DFT results

Mg2AsCl (P4/mmm) | vdW-DF2 (remark: without LO-TO splitting) | top optical phonon 260 cm⁻¹